Compound; Space group; Functional; Lowest optical phonon at the zone centre (negative if imaginary) [cm⁻¹]
WCoGe; P-62m; PBEsol; 75.76
Sr4IrPd; C2/c; PBEsol; 15.79
Ag2HgSiS3Se; Cm; PBEsol; 21.30
V6Mo; C2/m; PBEsol; 187.8
Ba2Pt6GaAs; R-3m; PET-OMat-S (machine-learned potential); 41.83
MnNi5Zn6; Immm; PET-OMat-S (machine-learned potential); 101.9
Ag2Cu7; P-31m; PET-OMat-S (machine-learned potential); 71.73
SrPd2GaSi; P4/nmm; PBEsol; 70.57
HfTeH2; R3m; PBEsol; 138.0
Ti5Mn4Fe; P4/mmm; PET-OMat-S (machine-learned potential); 59.15
Cr2GaC (chromium gallium carbide); R3m; PET-OMat-S (machine-learned potential); 124.9
MgCo4Ga3; R-3m; PBEsol; 132.4
La2Y4Sn3O2; I4/mmm; MACE-MPA-0 (machine-learned potential); 48.85
Rh2Co3; I4/mmm; PBEsol; 127.3
Mg6AuZn; I4/mmm; PBEsol; 52.60
Fe5Co2Pt2Ni; P4mm; MACE-MPA-0 (machine-learned potential); 58.05
Cs2Cd2SnTe4; C2/m; SevenNet-l3i5 (machine-learned potential); -32.60
SrGa5; P6/mmm; PET-OMAD-S (machine-learned potential); 61.38
Ba2Ca3Ag2; C2/m; PBEsol; 47.41
HgGeSe; Pmn2_1; PBEsol; 21.93
SrSn2Te3; Immm; PBEsol; 17.33
Ru2IrCo; P-6m2; SevenNet-l3i5 (machine-learned potential); 42.64
SrAg2Zn; R3m; PBEsol; 58.53
RbCuCl3 (rubidium copper trichloride); I4/mmm; PBEsol; 48.07
Sc3GeTe2; C2/c; PBEsol; 67.25
Ba2AgCu; R3m; PBEsol; 48.45
TiRuRhIn; F-43m; PBEsol; 203.6
Fe4CoGa; P4/mmm; PBEsol; 132.6
Sc2GeTe4; I-4m2; PET-OMat-S (machine-learned potential); -50.15
MoPd3; I4/mmm; SevenNet-0 (machine-learned potential); 78.96
Ta2Rh2In; I4/mmm; PET-OMat-S (machine-learned potential); 88.16
MnFe2Co2; Fmmm; MEAM (force field); 52.80